We ran DFT-PBEsol on a Zr-for-Al substitution (next to 2 Br, 1 Cl and 1 P) in Al₂PCl₂Br (P2/m) (1 out of 8) and found that its total magnetic moment per cell is 0.999 Bohr magnetons and its highest spin magnetic moment among all atomic sites is 0.558 Bohr magnetons.
When Cu substituting for Cd in CdInAlO4 (Imma) (1 in 4) is calculated with DFT-PBE, the total magnetic moment per cell is 0.999 Bohr magnetons and the highest spin magnetic moment among all atomic sites is 0.582 Bohr magnetons.
We ran r2SCAN+rVV10 on Te substituting for I (site 3 of 6) in 6H-PbI2 (P3m1) (1 in 24) and found that its total magnetic moment per cell is 1 Bohr magnetons and its highest spin magnetic moment among all atomic sites is 0.326 Bohr magnetons.
When a neutral Ga vacancy (site 3 of 4) in Ga4Se3S (P3m1) (under -2.4% of biaxial strain in the (0001) plane, 32-atom cell) is calculated with DFT (LDA) (remark: doubtful: the moment doesn't fit the electron count, so bands are partly filled on this k-mesh), the total magnetic moment per cell is 0.557 Bohr magnetons and the highest spin magnetic moment among all atomic sites is 0.115 Bohr magnetons.
When a neutral native P interstitial in K₄Na₄AsPCl₂ (Pm) (supercell of 24 atoms) is calculated with DFT-PBEsol, the total magnetic moment per cell is 1 Bohr magnetons and the highest spin magnetic moment among all atomic sites is 0.166 Bohr magnetons.
We ran PBE+D3(BJ) on Ge substituting for Ga (site 2 of 4) in Ga4SeS3 (P3m1) (1 in 16) (remark: doubtful: the moment doesn't fit the electron count, so bands are partly filled on this k-mesh) and found that its total magnetic moment per cell is 0.556 Bohr magnetons and its highest spin magnetic moment among all atomic sites is 0.076 Bohr magnetons.
When a Bi-for-Sn substitution in zinc blende tin carbide (1 out of 16) is calculated with DFT-r2SCAN, the total magnetic moment per cell is 0.926 Bohr magnetons and the highest spin magnetic moment among all atomic sites is 0.116 Bohr magnetons.
When an O-for-F substitution in α-quartz-type beryllium fluoride (1 out of 18) is calculated with DFT-r2SCAN, the total magnetic moment per cell is 1 Bohr magnetons and the highest spin magnetic moment among all atomic sites is 0.747 Bohr magnetons.
When a P-for-O substitution in Ti₂N₂O (Cmc2₁) (1 out of 6) is calculated with DFT-r2SCAN, the total magnetic moment per cell is 1 Bohr magnetons and the highest spin magnetic moment among all atomic sites is 0.336 Bohr magnetons.
We ran RPBE on a Fe-for-Ga substitution in GaBP₂ (P4̄m2) (1 out of 8) and found that its total magnetic moment per cell is 1.003 Bohr magnetons and its highest spin magnetic moment among all atomic sites is 1.013 Bohr magnetons.
We ran AM05 on N substituting for O (next to 1 Ti) in BaPbTi2O6 (I4mm) (1 in 18) (remark: doubtful) and found that its total magnetic moment per cell is 0.984 Bohr magnetons and its highest spin magnetic moment among all atomic sites is 0.529 Bohr magnetons.
We ran revPBE+D3(BJ) on a neutral As vacancy in In2PAs (P-4m2) (32-atom cell) (remark: doubtful: the moment doesn't fit the electron count, so bands are partly filled on this k-mesh) and found that its total magnetic moment per cell is 0.789 Bohr magnetons and its highest spin magnetic moment among all atomic sites is 0.097 Bohr magnetons.
When a Bi-for-Hf substitution (4-fold site) in Hf₃N₄ (hafnium(IV) nitride) (I4₁/amd) (1 out of 12) is calculated with DFT-PBEsol (remark: doubtful), the total magnetic moment per cell is 0.102 Bohr magnetons and the highest spin magnetic moment among all atomic sites is 0.011 Bohr magnetons.
We ran revPBE+D3(BJ) on an O-for-F substitution (2-fold site) in KNaMg₂F₆ (P4/mmm) (x_O = 16.7%) and found that its total magnetic moment per cell is 1 Bohr magnetons and its highest spin magnetic moment among all atomic sites is 0.976 Bohr magnetons.
When a neutral Hf vacancy (site 2 of 2) in Hf2GeSiO8 (I-4) (24-atom cell) is calculated with DFT-r2SCAN, the total magnetic moment per cell is 4 Bohr magnetons and the highest spin magnetic moment among all atomic sites is 0.786 Bohr magnetons.
When a Se-for-As substitution in K₂GeAs₂ (Ibam) (x_Se = 12.5%) is calculated with AM05 (remark: doubtful: the moment doesn't fit the electron count, so bands are partly filled on this k-mesh), the total magnetic moment per cell is 0.850 Bohr magnetons and the highest spin magnetic moment among all atomic sites is 0.093 Bohr magnetons.
When a Zn-for-B substitution (site 1 of 4) in AlGaB₄N₆ (Pm) (1 out of 8) is calculated with DFT-r2SCAN, the total magnetic moment per cell is 0.961 Bohr magnetons and the highest spin magnetic moment among all atomic sites is 0.249 Bohr magnetons.
We ran r2SCAN+D4 on a neutral Cl vacancy (13-fold site) in Ba3CaF4Cl4 (I4mm) (24-atom cell) and found that its total magnetic moment per cell is 1 Bohr magnetons and its highest spin magnetic moment among all atomic sites is 0.019 Bohr magnetons.
We ran DFT-r2SCAN on a Nb-for-Mo substitution in α-sodium molybdate (1 out of 8) and found that its total magnetic moment per cell is 1 Bohr magnetons and its highest spin magnetic moment among all atomic sites is 0.203 Bohr magnetons.
When Sn substituting for Al in Cs2AgAlCl6 (Fm-3m) (1 in 4) is calculated with DFT-PBEsol (remark: doubtful), the total magnetic moment per cell is 0.499 Bohr magnetons and the highest spin magnetic moment among all atomic sites is 0.085 Bohr magnetons.
When a neutral missing Ga atom (site 3 of 3) in ordered Ga₁.₅Al₀.₅O₃ (Cm) (supercell of 30 atoms) is calculated with r2SCAN+D3(BJ)-ATM, the total magnetic moment per cell is 3 Bohr magnetons and the highest spin magnetic moment among all atomic sites is 0.736 Bohr magnetons.
We ran DFT-PBEsol on an As-for-C substitution (site 6 of 6) in TiSiC₂ (P3m1) (1 out of 24) (remark: doubtful: the moment doesn't fit the electron count, so bands are partly filled on this k-mesh) and found that its total magnetic moment per cell is 0.874 Bohr magnetons and its highest spin magnetic moment among all atomic sites is 0.083 Bohr magnetons.
When a Bi-for-Zn substitution (next to 4 S) in ordered ZnS₀.₆Se₀.₄ (I4̄m2) (1 out of 25) is calculated with DFT-r2SCAN, the total magnetic moment per cell is 1 Bohr magnetons and the highest spin magnetic moment among all atomic sites is 0.217 Bohr magnetons.
We ran optB88-vdW on a Mn-for-Mg substitution (next to 2 Se and 2 Te) in Mg₃SeTe₂ (I4̄m2) (x_Mn = 16.7%) and found that its total magnetic moment per cell is 5 Bohr magnetons and its highest spin magnetic moment among all atomic sites is 4.418 Bohr magnetons.